Calculated properties

B6PAs3Sb2 (P3m1, No. 156), substitutional Se on the As site (SeAs) (site 1 of 3), on 1 of 12 sublattice sites by PET-OMat-S (machine-learned potential) -> substitution energy 1.26 eV
FrAt (Pm-3m, No. 221), substitutional Br on the At site (BrAt), on 1 of 16 sublattice sites by mBEEF -> substitution energy -0.40 eV
Sc2SrTe4 (P2_1/m, No. 11), substitutional Ag on the Sr site (AgSr), on 1 of 4 sublattice sites by r2SCAN+rVV10+SOC (remark: doubtful: it includes the strain energy of another functional's geometry) -> substitution energy 4.47 eV
RhNb3 (P4/mmm, No. 123), substitutional Ti on the Nb site (TiNb) (next to 8 Nb), on 1 of 24 sublattice sites by HSE -> substitution energy 0.24 eV
Al6P2As3Sb (Pm, No. 6), substitutional Si on the P site (SiP) (site 2 of 2), on 1 of 8 sublattice sites by r2SCAN+SOC (remark: doubtful: it includes the strain energy of another functional's geometry) -> substitution energy 2.53 eV
delta-MoN (P63mc), Ge substituting for Mo (site 1 of 2), 1 in 16 by HSE (remark: doubtful: a reported test of magnetic order or of stability may not show what is said of it) -> substitution energy 4.88 eV
fluorite-type Al2Pt, substitutional Sn on the Pt site (SnPt), on 1 of 16 sublattice sites by HSE (remark: doubtful) -> substitution energy 2.88 eV
stannite-type SnHgCu2Te4, substitutional Co on the Hg site (CoHg), on 1 of 4 sublattice sites by DFT-LDA (remark: doubtful: it includes the strain energy of another functional's geometry) -> substitution energy 1.61 eV
Ga7P4As3 (Cm, No. 8), substitutional Mg on the Ga site (MgGa) (site 7 of 7), on 1 of 14 sublattice sites by optB86b-vdW (remark: doubtful: it includes the strain energy of another functional's geometry) -> substitution energy 0.43 eV
ZnSc4 (I4/mmm, No. 139), substitutional Cd on the Zn site (CdZn), on 1 of 5 sublattice sites by r²SCAN -> substitution energy 0.33 eV
chalcopyrite CdGeP2 (I-42d), N substituting for P, 1 in 16 by HSE -> substitution energy 1.29 eV
Li4CuNBr2 (Immm), Te substituting for Br, 1 in 10 by GGA-PBEsol -> substitution energy 1.63 eV